Simulation summary

formula, symmetry, method, lattice constant a [Å], lattice constant c [Å], density [g/cm³], mean distance to the nearest neighbour [Å], shortest distance between two atoms [Å]
trigonal ordered Mg₀.₅Zn₀.₅Te, No. 156, DFT (r2SCAN), 4.429, 7.326, 4.602, 2.690, 2.656